With RPBE//rev-vdW-DF2, we obtain for Si3H8* → SiH3SiH2SiH2* + H* on the Si-terminated tetragonal MoSi2(112) surface with 1.8 C6H6/nm² preadsorbed (cell cross-section 1.65 nm^2) (remark: not checked against measurements; an adsorbed state may be short-lived) a reaction energy (each species adsorbed separately) of -0.66 eV. Calculations on the dissociation of MoN(PF3)3* into MoN(PF3)2* and PF3* on Mo/N-terminated β-Mo2N(001) with rev-vdW-DF2 (remark: this method puts whole depositions too far uphill; the program warned about an electronic state) yield a reaction energy (each species adsorbed separately) of -0.08 eV. Calculations on the reaction acac* → CH3CCHC(CH3)O* + O* on Co/Si-terminated CoSi2(110) (acac: acetylacetonate) with optB88-vdW//rev-vdW-DF2 (remark: not checked against measurements) yield a reaction energy (each species adsorbed separately) of -1.24 eV. With r2SCAN+rVV10, we obtain for the reaction SbH3(g) → SbH2* + H* (dissociative adsorption) at the two atoms of the upper terrace's last dimer (bare Si and bare Si) on clean stepped Si(001)-2×1 with rebonded SB steps (periodic surface cell, 4.73 nm²) (remark: not checked against measurements; the steps were kept buckled, though a level form with spins is lower in some methods) a reaction energy (from the separated reactants to the product) of -2.52 eV.